Calculated properties

We ran binary-encounter-Bethe (BEB) theory on G0W0 levels//ωB97X-D3(BJ) on gaseous MoCl3(NH2) (name: amidotrichloromolybdenum) (remark: not checked against measurements) and found that its total ionization cross section at an incident electron energy of 10 eV is 0.166 Å², its total ionization cross section at an incident electron energy of 12 eV is 0.607 Å², its total ionization cross section at an incident electron energy of 15 eV is 3.10 Å², its total ionization cross section at an incident electron energy of 20 eV is 7.55 Å², its total ionization cross section at an incident electron energy of 30 eV is 13.2 Å² and its total ionization cross section at an incident electron energy of 50 eV is 17.6 Å².

We ran binary-encounter-Bethe (BEB) theory on G0W0 levels//ωB97X-D3(BJ) on gaseous WSCl2 (name: dichlorosulfidotungsten) (remark: not checked against measurements; a ground state's spin is unsure) and found that its total ionization cross section at an incident electron energy of 10 eV is 0.136 Å², its total ionization cross section at an incident electron energy of 12 eV is 0.715 Å², its total ionization cross section at an incident electron energy of 15 eV is 3.08 Å², its total ionization cross section at an incident electron energy of 20 eV is 7.09 Å², its total ionization cross section at an incident electron energy of 30 eV is 12.0 Å² and its total ionization cross section at an incident electron energy of 50 eV is 15.4 Å².

When gaseous HfCp(OMe)3 (name: (cyclopentadienyl)trimethoxohafnium) is calculated with binary-encounter-Bethe (BEB) theory on G0W0 levels//ωB97X-D3(BJ) (remark: not checked against measurements), the total ionization cross section at an incident electron energy of 10 eV is 0.335 Å², the total ionization cross section at an incident electron energy of 12 eV is 1.85 Å², the total ionization cross section at an incident electron energy of 15 eV is 4.71 Å², the total ionization cross section at an incident electron energy of 20 eV is 11.4 Å², the total ionization cross section at an incident electron energy of 30 eV is 21.0 Å² and the total ionization cross section at an incident electron energy of 50 eV is 29.2 Å².

When gaseous W(tBu)Cl5 (name: (tert-butyl)pentachlorotungsten) is calculated with binary-encounter-Bethe (BEB) theory on G0W0 levels//ωB97X-D3(BJ) (remark: not checked against measurements), the total ionization cross section at an incident electron energy of 10 eV is 0.0521 Å², the total ionization cross section at an incident electron energy of 12 eV is 1.01 Å², the total ionization cross section at an incident electron energy of 15 eV is 5.12 Å², the total ionization cross section at an incident electron energy of 20 eV is 13.5 Å², the total ionization cross section at an incident electron energy of 30 eV is 24.7 Å² and the total ionization cross section at an incident electron energy of 50 eV is 33.2 Å².

We ran binary-encounter-Bethe (BEB) theory on G0W0 levels//ωB97X-D3(BJ) on gaseous CaI2 (name: calcium diiodide) (remark: not checked against measurements) and found that its total ionization cross section at an incident electron energy of 10 eV is 0.344 Å², its total ionization cross section at an incident electron energy of 12 eV is 2.84 Å², its total ionization cross section at an incident electron energy of 15 eV is 6.28 Å², its total ionization cross section at an incident electron energy of 20 eV is 10.1 Å², its total ionization cross section at an incident electron energy of 30 eV is 14.1 Å² and its total ionization cross section at an incident electron energy of 50 eV is 15.6 Å².

We ran binary-encounter-Bethe (BEB) theory on G0W0 levels//ωB97X-D3(BJ) on gaseous SnMe3(OMe) (name: methoxotrimethyltin) (remark: not checked against measurements) and found that its total ionization cross section at an incident electron energy of 10 eV is 0.0481 Å², its total ionization cross section at an incident electron energy of 12 eV is 0.772 Å², its total ionization cross section at an incident electron energy of 15 eV is 2.47 Å², its total ionization cross section at an incident electron energy of 20 eV is 6.89 Å², its total ionization cross section at an incident electron energy of 30 eV is 13.0 Å² and its total ionization cross section at an incident electron energy of 50 eV is 17.8 Å².

When gaseous SnCl3 (name: tin trichloride) is calculated with binary-encounter-Bethe (BEB) theory on G0W0 levels//ωB97X-D3(BJ) (remark: not checked against measurements), the total ionization cross section at an incident electron energy of 10 eV is 0.00994 Å², the total ionization cross section at an incident electron energy of 12 eV is 0.194 Å², the total ionization cross section at an incident electron energy of 15 eV is 2.18 Å², the total ionization cross section at an incident electron energy of 20 eV is 5.82 Å², the total ionization cross section at an incident electron energy of 30 eV is 10.4 Å² and the total ionization cross section at an incident electron energy of 50 eV is 13.6 Å².

We ran binary-encounter-Bethe (BEB) theory on G0W0 levels//ωB97X-D3(BJ) on gaseous TiFCl2 (name: dichlorofluorotitanium) (remark: not checked against measurements) and found that its total ionization cross section at an incident electron energy of 10 eV is 0.00788 Å², its total ionization cross section at an incident electron energy of 12 eV is 0.0776 Å², its total ionization cross section at an incident electron energy of 15 eV is 1.29 Å², its total ionization cross section at an incident electron energy of 20 eV is 3.91 Å², its total ionization cross section at an incident electron energy of 30 eV is 7.45 Å² and its total ionization cross section at an incident electron energy of 50 eV is 10.3 Å².

We ran binary-encounter-Bethe (BEB) theory on G0W0 levels//ωB97X-D3(BJ) on gaseous AsBr (name: arsenic monobromide) (remark: not checked against measurements) and found that its total ionization cross section at an incident electron energy of 10 eV is 0.232 Å², its total ionization cross section at an incident electron energy of 12 eV is 0.829 Å², its total ionization cross section at an incident electron energy of 15 eV is 2.50 Å², its total ionization cross section at an incident electron energy of 20 eV is 4.70 Å², its total ionization cross section at an incident electron energy of 30 eV is 7.24 Å² and its total ionization cross section at an incident electron energy of 50 eV is 8.64 Å².

When gaseous Ti(OEt) (name: ethoxotitanium) is calculated with binary-encounter-Bethe (BEB) theory on Hartree-Fock orbitals with an ωB97M-V threshold (remark: not checked against measurements; a ground state's spin is unsure), the total ionization cross section at an incident electron energy of 10 eV is 1.68 Å², the total ionization cross section at an incident electron energy of 12 eV is 2.46 Å² and the total ionization cross section at an incident electron energy of 15 eV is 3.76 Å².

We ran binary-encounter-Bethe (BEB) theory on G0W0 levels//ωB97X-D3(BJ) on gaseous WO2Br (name: bromodioxotungsten) (remark: not checked against measurements) and found that its total ionization cross section at an incident electron energy of 10 eV is 0.00634 Å², its total ionization cross section at an incident electron energy of 12 eV is 0.155 Å², its total ionization cross section at an incident electron energy of 15 eV is 1.42 Å², its total ionization cross section at an incident electron energy of 20 eV is 4.08 Å², its total ionization cross section at an incident electron energy of 30 eV is 7.55 Å² and its total ionization cross section at an incident electron energy of 50 eV is 10.5 Å².

When gaseous SbH2(OtBu) (name: (tert-butoxo)dihydridoantimony) is calculated with binary-encounter-Bethe (BEB) theory on Hartree-Fock orbitals with an ωB97M-V threshold (remark: not checked against measurements), the total ionization cross section at an incident electron energy of 10 eV is 0.125 Å², the total ionization cross section at an incident electron energy of 12 eV is 0.656 Å², the total ionization cross section at an incident electron energy of 15 eV is 2.19 Å², the total ionization cross section at an incident electron energy of 20 eV is 5.93 Å², the total ionization cross section at an incident electron energy of 30 eV is 11.4 Å² and the total ionization cross section at an incident electron energy of 50 eV is 15.9 Å².

We ran binary-encounter-Bethe (BEB) theory on G0W0 levels//ωB97X-D3(BJ) on gaseous MgCp(CF3) (name: (cyclopentadienyl)(trifluoromethyl)magnesium) (remark: not checked against measurements) and found that its total ionization cross section at an incident electron energy of 10 eV is 0.160 Å², its total ionization cross section at an incident electron energy of 12 eV is 0.919 Å², its total ionization cross section at an incident electron energy of 15 eV is 2.33 Å², its total ionization cross section at an incident electron energy of 20 eV is 5.93 Å², its total ionization cross section at an incident electron energy of 30 eV is 11.9 Å² and its total ionization cross section at an incident electron energy of 50 eV is 17.1 Å².

We ran binary-encounter-Bethe (BEB) theory on Hartree-Fock orbitals with an ωB97M-V threshold on gaseous SiF3(hmds) (name: (bis(trimethylsilyl)amino)trifluorosilane) (remark: not checked against measurements) and found that its total ionization cross section at an incident electron energy of 10 eV is 0.0515 Å², its total ionization cross section at an incident electron energy of 12 eV is 0.342 Å², its total ionization cross section at an incident electron energy of 15 eV is 1.87 Å², its total ionization cross section at an incident electron energy of 20 eV is 7.61 Å², its total ionization cross section at an incident electron energy of 30 eV is 17.2 Å² and its total ionization cross section at an incident electron energy of 50 eV is 25.8 Å².

When gaseous RhMeCl (name: chloro(methyl)rhodium) is calculated with binary-encounter-Bethe (BEB) theory on G0W0 levels//ωB97X-D3(BJ) (remark: not checked against measurements), the total ionization cross section at an incident electron energy of 10 eV is 0.243 Å², the total ionization cross section at an incident electron energy of 12 eV is 1.13 Å², the total ionization cross section at an incident electron energy of 15 eV is 3.12 Å², the total ionization cross section at an incident electron energy of 20 eV is 6.28 Å², the total ionization cross section at an incident electron energy of 30 eV is 10.3 Å² and the total ionization cross section at an incident electron energy of 50 eV is 13.3 Å².

When gaseous Te(SiH3)Cl (name: chloro(silyl)tellurium) is calculated with binary-encounter-Bethe (BEB) theory on G0W0 levels//ωB97X-D3(BJ) (remark: not checked against measurements), the total ionization cross section at an incident electron energy of 10 eV is 0.419 Å², the total ionization cross section at an incident electron energy of 12 eV is 1.25 Å², the total ionization cross section at an incident electron energy of 15 eV is 3.46 Å², the total ionization cross section at an incident electron energy of 20 eV is 6.94 Å², the total ionization cross section at an incident electron energy of 30 eV is 11.2 Å² and the total ionization cross section at an incident electron energy of 50 eV is 13.7 Å².